DFT results

compound & space group & theory & result \\
\hline
α-Na2IrO3 & - & DFT (r2SCAN) & magnetic moment 0.17 μ_B/atom \\
hexagonal VN & P63/mmc, hexagonal & DFT-PBEsol & near-Fermi-level density of states (DOS, window half-width ≈ 0.2 eV) 0.470 states/eV per atom; Fermi-surface average of vF 2.744 10⁵ m/s \\